DFT results

When Mn₂Y₂C₃ (C2/m) is calculated with r2SCAN, the elastic constant C44 is 51.5 GPa, the elastic constant C55 is 94.5 GPa, the elastic constant C66 is 94.7 GPa, the elastic constant C15 is -20.6 GPa, the elastic constant C25 is 18.1 GPa and the elastic constant C35 is 33.0 GPa. We ran r2SCAN on Na2YScO4 (P2/m) and found that its electric field gradient Vzz at Y is 8.72 ×10²¹ V/m², its EFG asymmetry parameter η at the Y site is 0.44, its electric field gradient Vzz at Sc is 2.55 ×10²¹ V/m², its EFG asymmetry parameter η at the Sc site is 0.10, its magnitude of e²qQ/h at the Sc site is 13.6 MHz and its frequency of the uppermost Sc NQR line is 2.91 MHz. We ran r2SCAN on Ba₄OF₆ (P6₃mc) and found that its shear modulus G is 8.6 GPa, its elastic modulus is 24.4 GPa, its Poisson's ratio ν is 0.41, its mass density is 5.10 g/cm³, its incompressibility K is 42.3 GPa and its A^U is 2.3. When NaYbC₂O₆ (Pmc2₁) is calculated with r2SCAN, the a-axis hole effective mass is 1.6 m_e, the hole effective mass along the b axis is 8.7 m_e and the hole effective mass along the c axis is 17 m_e.